Simulation summary

YFCl2 (No. 15); r2SCAN-L; ΔH_f: -3.1 eV/atom
InAlGa2O6 (No. 8); HSE06; calculated E_gap: 4.1 eV
Ag2AuIn (No. 123); r2SCAN; V/N: 18 Å³ per atom
NbCo2B2 (No. 139); r2SCAN+rVV10; ΔH_f: -0.5 eV/atom